DFT results

We ran transition-state theory on HSE06-D3(BJ)//r²SCAN+rVV10 on the reaction Mo(CO)6 → MoC6O6* (in which its C bonds to the surface's O) on aminated monoclinic HfO2(001), with 3.8 bridging NH2 and 3.8 bridging OH per nm² (1.06 nm² cell, gas at 10 Pa) (remark: r2SCAN+rVV10 missed its lab check on sticking probabilities; the slab has a lower form; with estimated vibrations) and found that its log10 of the rate constant of the reaction from the adsorbed state in s⁻¹ (250 °C) is 5.4.